First-principles data

SrGeSe2 (space group Pmc21) / r2SCAN+rVV10 / highest phonon frequency: 265 cm-1 / highest longitudinal phonon frequency at gamma: 265 cm-1 / mean phonon frequency: 127 cm-1 / Debye temperature of the mean phonon frequency: 244 K / widest phonon gap: 40 cm-1 / zero point energy: 23.7 meV/atom
K3Bi3HfSe8 (space group R-3m) / r2SCAN+rVV10 / highest phonon frequency: 204 cm-1 / highest longitudinal phonon frequency at gamma: 204 cm-1 / mean phonon frequency: 113 cm-1 / Debye temperature of the mean phonon frequency: 217 K / widest phonon gap: 0 cm-1 / zero point energy: 21.0 meV/atom